Simulation summary

compound	system	theory	remark	result
amorphous In2O3	O atom (bonded to 3 In; 2.69 Å from the defect) at interstitial H (charge -1; as a hydroxyl; nearest metals In at 2.7 Å, In at 2.9 Å, In at 2.9 Å, In at 3.0 Å and In at 3.2 Å)	r²SCAN	such values missed their lab check; a learned potential made the glass; the structure isn't a minimum in HSE06; it may ionize in a larger cell; metals trap two of the electrons, and in HSE06 such forms are almost never as stable as charge +1; includes a lasting rearrangement of the glass	electric quadrupole coupling constant C_Q of the O-17 nucleus 5.22 MHz; electric field gradient asymmetry parameter 0.34
amorphous In-Zn oxide (In:Zn = 2:1)	O atom (bonded to 3 In and 1 Zn at 2.01 to 2.37 Å), defect-free, quenched sample 1	r2SCAN with semicore states	such values missed their lab check; a learned potential made the glass	electric quadrupole coupling constant C_Q of the O-17 nucleus 1.66 MHz
a-InGaZnO$_{4}$ at a low density of 5.24 g/cm³	O atom (bonded to 1 Ga and 2 Zn; 3.60 Å from the defect) at an O vacancy holding one H (charge -1; as H on metal; the missing O was bonded to 2 In and 2 Zn; nearest metals In at 1.5 Å, In at 2.1 Å, Zn at 2.5 Å, Zn at 2.6 Å and Ga at 3.9 Å)	r²SCAN	such values missed their lab check; a learned potential made the glass; metals trap two of the electrons, and in HSE06 such forms are almost never as stable as charge +1	electric quadrupole coupling constant C_Q of the O-17 nucleus 5.00 MHz; electric field gradient asymmetry parameter 0.14
amorphous 3:1:1 indium-gallium-zinc oxide	O atom (bonded to 1 In and 2 Zn; to 1 In and 3 Zn without the defect; 1.68 Å from the defect) at an O vacancy holding two H (charge +2; as one H on metal and a hydroxyl; the missing O was bonded to 3 In; nearest metals In at 1.8 Å, In at 2.5 Å, In at 2.7 Å, Zn at 3.3 Å and In at 3.5 Å)	LAK on r2SCAN geometries	such values missed their lab check; a learned potential made the glass	electric quadrupole coupling constant C_Q of the O-17 nucleus -4.06 MHz
amorphous 2:1:1 indium-gallium-zinc oxide	O atom (bonded to 3 In and 1 Zn; 2.85 Å from the defect) at an O vacancy holding one H (charge +1; as H on metal; the missing O was bonded to 3 In and 1 Zn; nearest metals In at 1.9 Å, In at 2.2 Å, In at 2.3 Å, Ga at 3.5 Å and Zn at 3.5 Å)	r²SCAN	such values missed their lab check; a learned potential made the glass; includes a lasting rearrangement of the glass	electric quadrupole coupling constant C_Q of the O-17 nucleus -2.52 MHz; electric field gradient asymmetry parameter 0.55
non-crystalline Ga$_{2}$O$_{3}$	O atom (bonded to 3 Ga; 3.72 Å from the defect) at an O vacancy (charge +2; the missing O was bonded to 3 Ga; nearest metals Ga at 2.4 Å, Ga at 2.4 Å, Ga at 3.0 Å, Ga at 3.2 Å and Ga at 3.5 Å)	LAK on r2SCAN geometries	such values missed their lab check; a learned potential made the glass; includes a lasting rearrangement of the glass	electric quadrupole coupling constant C_Q of the O-17 nucleus 5.01 MHz
amorphous 1:4:1 indium-gallium-zinc oxide	O atom (bonded to 3 Ga; 2.85 Å from the defect) at an O vacancy (charge +2; the missing O was bonded to 3 Ga; nearest metals Ga at 2.0 Å, Ga at 2.1 Å, Ga at 2.2 Å, Ga at 2.9 Å and Ga at 3.5 Å)	r²SCAN	such values missed their lab check; a learned potential made the glass; includes a lasting rearrangement of the glass	electric quadrupole coupling constant C_Q of the O-17 nucleus 5.32 MHz; electric field gradient asymmetry parameter 0.59
amorphous 1:1:4 indium-gallium-zinc oxide	O atom (bonded to 4 Zn at 1.89 to 2.08 Å), defect-free quenched configuration #2	LAK on r2SCAN geometries	such values missed their lab check; a learned potential made the glass	electric quadrupole coupling constant C_Q of the O-17 nucleus -0.97 MHz
amorphous In-Ga oxide (In:Ga = 3:1)	O atom (bonded to 1 In and 3 Ga; to 3 Ga without the defect; 4.00 Å from the defect) at interstitial H (charge -1; as H on metal; nearest metals In at 1.7 Å, Ga at 2.3 Å, In at 3.0 Å, Ga at 3.2 Å and Ga at 3.2 Å)	LAK on r2SCAN geometries	such values missed their lab check; a learned potential made the glass; the structure isn't a minimum in HSE06; usually not the lowest form at this charge; includes a lasting rearrangement of the glass	electric quadrupole coupling constant C_Q of the O-17 nucleus 1.77 MHz
amorphous 4:2:3 indium-gallium-zinc oxide	O atom (bonded to 1 In, 1 Ga and 1 Zn; 3.24 Å from the defect) at an O vacancy holding one H (charge -1; as H on metal; the missing O was bonded to 1 In, 1 Ga and 1 Zn; nearest metals Zn at 1.8 Å, In at 1.8 Å, In at 2.8 Å, In at 2.9 Å and Ga at 3.1 Å)	LAK on r2SCAN geometries	such values missed their lab check; a learned potential made the glass; metals trap two of the electrons, and in HSE06 such forms are almost never as stable as charge +1	electric quadrupole coupling constant C_Q of the O-17 nucleus 3.75 MHz
amorphous 1:2:1 indium-gallium-zinc oxide	O atom (bonded to 2 In and 2 Ga; 3.51 Å from the defect) at interstitial H (charge -1; as H on metal; nearest metals Zn at 1.6 Å, In at 1.9 Å, Ga at 2.8 Å, In at 2.9 Å and In at 2.9 Å)	LAK on r2SCAN geometries	such values missed their lab check; a learned potential made the glass; usually not the lowest form at this charge	electric quadrupole coupling constant C_Q of the O-17 nucleus 3.13 MHz
amorphous 5:1:3 indium-gallium-zinc oxide	O atom (bonded to 2 In and 2 Zn at 1.91 to 2.34 Å), defect-free quenched configuration #4	r2SCAN with semicore states	such values missed their lab check; a learned potential made the glass	electric quadrupole coupling constant C_Q of the O-17 nucleus 4.01 MHz
amorphous 2:2:1 indium-gallium-zinc oxide	O atom (bonded to 3 In and 1 Ga at 1.94 to 2.34 Å), defect-free quenched configuration #7	HSE06 on r2SCAN geometries	such values missed their lab check; a learned potential made the glass	electric quadrupole coupling constant C_Q of the O-17 nucleus -2.86 MHz
amorphous 1:3:2 indium-gallium-zinc oxide	O atom (bonded to 1 In, 1 Ga and 1 Zn; 2.94 Å from the defect) at an O vacancy holding one H (charge -1; as H on metal; the missing O was bonded to 2 In, 1 Ga and 1 Zn; nearest metals Ga at 1.8 Å, In at 1.9 Å, Zn at 2.6 Å, In at 3.0 Å and Ga at 3.6 Å)	r²SCAN	such values missed their lab check; a learned potential made the glass; it may ionize in a larger cell; metals trap two of the electrons, and in HSE06 such forms are almost never as stable as charge +1	electric quadrupole coupling constant C_Q of the O-17 nucleus 5.00 MHz; electric field gradient asymmetry parameter 0.70
amorphous In-Ga-Zn oxide (In:Ga:Zn = 5:1:6)	O atom (bonded to 1 Ga and 3 Zn at 1.83 to 2.15 Å), defect-free, quenched sample 3	LAK on r2SCAN geometries	such values missed their lab check; a learned potential made the glass	electric quadrupole coupling constant C_Q of the O-17 nucleus -2.46 MHz
amorphous 10:1:1 indium-gallium-zinc oxide	O atom (bonded to 4 In at 2.11 to 2.33 Å), defect-free quenched configuration #1	r²SCAN	such values missed their lab check; a learned potential made the glass; the sign means little, as η is near 1	electric quadrupole coupling constant C_Q of the O-17 nucleus 2.26 MHz; electric field gradient asymmetry parameter 0.99
amorphous 2:1:2 indium-gallium-zinc oxide	O atom (bonded to 2 In and 2 Zn at 1.94 to 2.20 Å), defect-free quenched configuration #3	r2SCAN with semicore states	such values missed their lab check; a learned potential made the glass	electric quadrupole coupling constant C_Q of the O-17 nucleus -0.77 MHz
amorphous 3:1:2 indium-gallium-zinc oxide	O atom (bonded to 2 In, 1 Ga and 1 Zn; 3.50 Å from the defect) at interstitial H (charge -1; as a hydroxyl; nearest metals Ga at 2.4 Å, In at 2.6 Å, Zn at 2.7 Å, In at 2.7 Å and In at 2.9 Å)	HSE06 on r2SCAN geometries	such values missed their lab check; a learned potential made the glass; metals trap two of the electrons, and in HSE06 such forms are almost never as stable as charge +1; includes a lasting rearrangement of the glass	electric quadrupole coupling constant C_Q of the O-17 nucleus -1.98 MHz